Computed values

| formula | symmetry | case | method | remark | result |
|---|---|---|---|---|---|
| Sc2CrN3 | No. 139 | - | r²SCAN | not the ground state | frequency of the lowest Γ-point optical mode (negative values denote imaginary frequencies) 117.8 1/cm |
| PdSeO3 (palladium(II) selenite) | No. 11 | - | rVV10 | - | frequency of the lowest Γ-point optical mode (negative values denote imaginary frequencies) 98.00 1/cm |
| Ti3S5Se | No. 146 | - | rVV10 | - | frequency of the lowest Γ-point optical mode (negative values denote imaginary frequencies) 85.45 1/cm |
| TiIr2 | No. 65 | - | PBEsol | - | frequency of the lowest Γ-point optical mode (negative values denote imaginary frequencies) 92.85 1/cm; electron-phonon coupling strength λ 0.346; 300 K electron mean free path 7.388 nm |
| La2O2Te (lanthanum oxytelluride) | No. 164 | - | r²SCAN | - | frequency of the lowest Γ-point optical mode (negative values denote imaginary frequencies) 99.30 1/cm |
| ZrTa2Ru | P4mm | - | HSE06 | - | frequency of the lowest Γ-point optical mode (negative values denote imaginary frequencies) 120.2 1/cm |
| ordered InP0.75As0.25 | No. 166 | - | HSE12s | - | frequency of the lowest Γ-point optical mode (negative values denote imaginary frequencies) 50.65 1/cm |
| TaIrRhZn | No. 119 | +1.5% uniaxial strain along [001], other dimensions held | PET-OMat-S (machine-learned potential) | - | frequency of the lowest Γ-point optical mode (negative values denote imaginary frequencies) 113.3 1/cm |
| Ba2PdAuP2 | No. 187 | at 2 GPa | rev-vdW-DF2 | - | frequency of the lowest Γ-point optical mode (negative values denote imaginary frequencies) 67.16 1/cm |
| LuInNb2O8 | No. 8 | - | r²SCAN | - | frequency of the lowest Γ-point optical mode (negative values denote imaginary frequencies) 62.42 1/cm |
| Ga5PAs4 | I-4m2 | -0.8% biaxial strain in the (001) plane | GFN1-xTB (tight binding) | - | frequency of the lowest Γ-point optical mode (negative values denote imaginary frequencies) 50.77 1/cm |
| Zn2SiGeSe6 | R3 | -1.5% uniaxial strain along [0001] | r²SCAN+D3(BJ) | - | frequency of the lowest Γ-point optical mode (negative values denote imaginary frequencies) 58.46 1/cm |
| NaGaIn2Cl6 | R-3 | - | PBEsol | - | frequency of the lowest Γ-point optical mode (negative values denote imaginary frequencies) 44.00 1/cm; mean electronic dielectric constant ε∞ 4.032; mean long-wavelength refractive index 2.008; birefringence (ne − no) 0.062 |
| Rb4H4TeSSe2 | Cm | - | PBEsol | - | frequency of the lowest Γ-point optical mode (negative values denote imaginary frequencies) 22.74 1/cm; mean electronic dielectric constant ε∞ 3.258; mean long-wavelength refractive index 1.805 |
| BeZnGe2As4 | I-4 | - | SevenNet-l3i5 (machine-learned potential) | - | frequency of the lowest Γ-point optical mode (negative values denote imaginary frequencies) 74.33 1/cm |
| SrPt3Ag2 | P6/mmm | - | SevenNet-0 (machine-learned potential) | - | frequency of the lowest Γ-point optical mode (negative values denote imaginary frequencies) 13.87 1/cm |